First-principles data

At the hybrid DFT (HSE06) level, Cs2 O2 S2 W1 in C2/c shows a density of 4.210 g/cm³, a mean distance to the nearest neighbour of 2.280 Å, a lattice constant a of 12.40 Å, a lattice constant b of 7.726 Å, a lattice constant c of 10.73 Å and a β of the conventional cell of 123.1 °.

At the DFT (r2SCAN) level, As1 Ge1 Hg1 P1 in I2₁2₁2₁ shows a density of 6.600 g/cm³, a mean distance to the nearest neighbour of 2.430 Å, a lattice constant a of 5.811 Å, a lattice constant b of 5.874 Å, a lattice constant c of 11.18 Å and a mean distance from the Hg site to its 4 nearest neighbours of 2.598 Å.

According to hybrid DFT (HSE06), Cd2 S5 Se1 Zn4 in P1 has a density of 4.527 g/cm³, a mean distance to the nearest neighbour of 2.388 Å, a lattice constant a of 6.866 Å, a lattice constant b of 6.865 Å, a lattice constant c of 6.891 Å and a mean distance from Se to its 4 nearest neighbours of 2.501 Å.

According to DFT (r2SCAN), Bi4 Ga2 In5 P3 in R3m has a density of 6.269 g/cm³, a mean distance to the nearest neighbour of 2.672 Å, a lattice constant a of 4.413 Å, a lattice constant c of 77.37 Å and a mean distance from the Bi site to its 4 nearest neighbours of 2.833 Å.